Computed values

When CuZnP2O7 (space group P21/c) is calculated with r2SCAN meta-GGA, the E above hull is 0.0 meV/atom, the cohesive energy is 4.91 eV atom⁻¹ and the mass density is 4.21 g cm⁻³.

We ran r2SCAN+U on K4GdNp3O12 (space group C2/m) and found that its net magnetization is 0.33 T.

When CsRbSe2H2 (space group #87) is calculated with r2SCAN+rVV10, the mh (∥ ab) is 2.1 m0 and the hole effective mass along the c axis is 0.51 m0.

We ran r2SCAN+U on FeK3O3 (space group #12) and found that its Fe-site Vzz is 8.40 ×10²¹ V/m² and its ηQ(Fe) is 0.28.

When Zn10LaBa (space group #47) is calculated with r2SCAN meta-GGA, the mean atoms-in-molecules (AIM) basin volume for Ba is 25.6 Å^3, the mean atoms-in-molecules (AIM) basin volume for La is 22.9 Å^3 and the mean atoms-in-molecules (AIM) basin volume for Zn is 17.6 Å^3.

When In2RuNi (space group #123) is calculated with r2SCAN meta-GGA, the ratio of absorption cross-section to particle volume for a small sphere suspended in water at wavelengths of 400 to 700 nm is 21 μm²/μm³ and the ratio of absorption cross-section to particle volume for a small sphere suspended in water at wavelengths of 700 to 1350 nm is 6.0 μm²/μm³.

We ran r2SCAN meta-GGA on Ga2Ra (space group #191) and found that its plasma energy is 2.65 eV, its square root of the mean-square Fermi velocity is 3.64 ×10⁵ m/s, its ρ0 × λ is 30.2 ×10⁻¹⁶ Ω m², its ωp,min is 2.11 eV, its plasma frequency along the direction where it is highest is 2.88 eV and its ρ0λ along the best axis is 26.8 ×10⁻¹⁶ Ω m².

When Pd5Pt4Au (space group P4/mmm) is calculated with r2SCAN meta-GGA, the cell volume per atom is 15 Å^3/atom.

We ran r2SCAN meta-GGA on FeZrScSi2 (space group #12) and found that its Sc-3d N(EF) per eV per Sc atom is 0.43, its Zr-4d N(EF) per eV per Zr atom is 0.60, its Fe-3d N(EF) per eV per Fe atom is 0.71 and its Si-3p N(EF) per eV per Si atom is 0.10.

When PrCuSn (space group P63/mmc) is calculated with r2SCAN meta-GGA, the Pr 5d orbital occupancy per atom is 2.1, the Pr 5d-band center vs. EF (occupied states) is -2.23 eV, the Cu 3d orbital occupancy per atom is 9.7, the Cu 3d-band center vs. EF (occupied states) is -3.07 eV, the Sn 5s orbital occupancy per atom is 1.4 and the Sn 5s-band center vs. EF (occupied states) is -7.69 eV.

When IrCo3Se8 (space group #12) is calculated with HSE06 hybrid DFT, the calculated band gap is 0.0 eV.

When PdTlRbBr4 (space group #47) is calculated with r2SCAN+rVV10, the slope of Eg versus pressure is -158 meV/GPa, the calculated ∂Eg/∂(ln V) is 2.48 eV, the calculated aV (lowest direct gap) is 2.45 eV and the bulk modulus under hydrostatic loading is 15.7 GPa.

When V2PrK2RbO8 (space group #164) is calculated with r2SCAN meta-GGA, the mh (∥ ab) is 4.7 m0 and the hole effective mass along the c axis is 5.1 m0.

When PdCdCuO4 (space group #74) is calculated with r2SCAN meta-GGA, the E_f is -0.8 eV atom⁻¹.

We ran r2SCAN meta-GGA on Au2Nb4CN (space group #164) and found that its electronic density of states N(EF) with SO coupling is 0.50 per eV per atom.

When PuNaK2O5 (space group #71) is calculated with r2SCAN+U, the total magnetic moment per atom is 0.0 μB/atom.

When Mo2MnBaO8 (space group #148) is calculated with r2SCAN+U, the modulus of the manganese nuclear quadrupole coupling e²Qq/h is 1.45 MHz, the frequency of the uppermost Mn NQR line is 0.436 MHz, the Mo-site Vzz is 10.3 ×10²¹ V/m², the ηQ(Mo) is 0.00, the modulus of the molybdenum nuclear quadrupole coupling e²Qq/h is 5.46 MHz and the frequency of the uppermost Mo NQR line is 1.64 MHz.

We ran r2SCAN+rVV10 on C6H20N3O8P (space group P21) and found that its mean Bader charge on carbon atoms is 0.47 e, its mean Bader charge on hydrogen atoms is 0.42 e, its mean Bader charge on phosphorus atoms is 3.86 e, its mean Bader charge on oxygen atoms is -1.39 e and its mean Bader charge on nitrogen atoms is -1.31 e.

We ran r2SCAN meta-GGA on CaK3HP2O8 (space group #12) and found that its hole eff. mass (b direction) is 2.4 m0, its m*h,a is 2.7 m0 and its out-of-plane hole effective mass (⊥ ab) is 43 m0.

We ran r2SCAN meta-GGA on Mn2CrV6 (space group #12) and found that its Cr-site Vzz is 0.82 ×10²¹ V/m², its ηQ(Cr) is 0.51, its modulus of the chromium nuclear quadrupole coupling e²Qq/h is 2.99 MHz, its frequency of the uppermost Cr NQR line is 1.56 MHz, its Mn-site Vzz is 2.44 ×10²¹ V/m² and its ηQ(Mn) is 0.09.

When SnIn3Ag12 (space group #123) is calculated with r2SCAN meta-GGA, the product of resistivity and electron mean free path along the least favourable axis is 11.9 ×10⁻¹⁶ Ω m².

When Mo2TaB4 (space group #71) is calculated with r2SCAN meta-GGA, the Ta-site Vzz is 6.24 ×10²¹ V/m², the ηQ(Ta) is 0.02, the modulus of the tantalum nuclear quadrupole coupling e²Qq/h is 478 MHz, the frequency of the uppermost Ta NQR line is 103 MHz, the Mo-site Vzz is 3.25 ×10²¹ V/m² and the ηQ(Mo) is 0.24.

When C5H7BClNO2 (space group #7) is calculated with r2SCAN+rVV10, the hole mass 23° off [101] is 3.6 m0, the hole mass 9° off [10−1] is 17 m0 and the hole eff. mass (b direction) is 45 m0.

We ran r2SCAN meta-GGA on TiTa4S8 (space group P63/mmc) and found that its Ti-3d N(EF) per eV per Ti atom is 1.47, its Ta-5d N(EF) per eV per Ta atom is 0.48 and its S-3p N(EF) per eV per S atom is 0.078.